At the r2SCAN level, KBiTi₂O₆ (space group R3, no. 146) shows a mass per unit volume of 5.90 g cm⁻³ and an atomization energy per atom of 5.60 eV per atom. As measured, K0.5Bi0.5TiO3 (alloy, tetragonal, P4mm) has a density of 5.77 g/cm³ (ceramic, 298 K, X-ray density, powder XRD Rietveld).